Calculated properties

Compound	Case	Method	Remark	d(Ru_ads–H_surf), shortest [angstrom]	net molecular charge in the adsorbed state (Bader partitioning) [e]
amorphous Al2O3 with 7.2 OH per nm²	bis(ethylcyclopentadienyl)ruthenium adsorbed, 1.11 nm² cell	r2SCAN+rVV10	includes a surface proton's move; one patch of a glass that a learned potential made; the slab has a lower form	2.82	0.03